| crystal | symmetry | case | functional | net spin magnetization integrated over the cell [Bohr magnetons] | maximum local spin moment [Bohr magnetons] |
|---|---|---|---|---|---|
| cubic Cu₃Gd₃Sb₄ | #220 | Sn_Sb defect, 1 of 16 replaced | HISS | 85 | 7.095 |
| alpha-MoO₃ | - | As_Mo defect, As doping level: 12.5% | r2SCAN meta-GGA | 1 | 0.737 |